DFT results

Formula; Space group; Method; Result
ZnTiIr₂; Fm3̄m, no. 225; DFT (PBE); softest optical mode frequency at q = 0 (negative if unstable) 160.5 cm⁻¹
Sc₄In₃N₇; C2/m, no. 12; r2SCAN meta-GGA; "softest optical mode frequency at q = 0 (negative if unstable) 138.7 cm⁻¹; one-third of the trace of the high-frequency dielectric tensor 8.400; n_avg (long-wavelength limit, mean over directions) 2.898"